DFT results

Within r2SCAN+rVV10, Tl3HgSe2 [C2/m] is found to have an average volume per atom of 28.6 Å3/atom. Within r2SCAN, TaNb2Ge [I-4] is found to have a ħω_p (intraband, unscreened) of 1.52 eV, a minimum unscreened plasma energy over polarizations of 1.28 eV, a lowest volume plasmon energy E$_{p}$ of 20.29 eV, an α$_{s}$ (opaque sample) of 41 %, a T$_{lum}$ (film thickness 10 nm) of 20 % and a bandwidth of hyperbolic dispersion of 0.00 eV.